Simulation summary

compound & case & functional & remark & segregation energy relative to a substitutional site in bulk Ru (negative = favorable segregation) [eV] \\
\hline
tantalum at the (11-23)[1-100] symmetric tilt grain boundary in hcp ruthenium & solute replacing Ru at 2.6 Å from the GB plane, coverage of 1 atom per 0.83 nm² & r2SCAN meta-GGA & this method missed its lab check & -0.11 \\